Computed values

- Hf2ZrPt3Zn3 [Amm2]: r2SCAN E_f -0.9 eV/atom
- BaSr2CdTe4 [P2/m]: PBEsol+D3(BJ) (remark: doubtful: it includes the strain energy of another functional's geometry) E_f -1.3 eV/atom
- Ba2Cd2Au4ZnAg [C222]: vdW-DF-C09 E_f -0.4 eV/atom
- ordered In0.25Al0.75Bi [P3m1]: r2SCAN E_f 0.0 eV/atom
- LaMn2Si2 [I4/mmm]: PET-OMat-S (machine-learned potential) E_f -0.6 eV/atom
- In3PAsBi [Imm2]: PBEsol E_f -0.1 eV/atom
- LaOs2B2 [Fddd]: r2SCAN+rVV10 E_f -0.5 eV/atom
- BaCaB2O5 [C2]: SCAN+rVV10 E_f -3.1 eV/atom